Calculated properties

Within r2SCAN+rVV10, Sn3Te4 (C2/m) is found to have an elastic shear modulus of 9.9 GPa, a Young's modulus of 27.1 GPa, a Poisson's ratio ν of 0.37, a ρ of 6.47 g/cm^3, a bulk modulus −V(∂P/∂V) of 32.1 GPa and an elastic anisotropy index Aᵁ of 2.2.
Ta3TiLaO11 (C2) was studied in r²SCAN, where its distance to the convex hull equals 0.0 meV per atom, its cohesive energy equals 7.30 eV atom⁻¹, its ρ equals 7.31 g/cm^3 and its ΔHf (incl. SOC) equals -3.316 eV atom⁻¹.
Within r²SCAN, Au3CaSi2 (C2/m) is found to have a spectral extent of optical hyperbolicity of 0.00 eV and an average imaginary part of the interband relative permittivity (800–2500 nm) of 37.
Within r²SCAN, Al8Rh2Fe (Immm) is found to have a largest sphere-integrated spin magnetisation of 1.86 μ_B.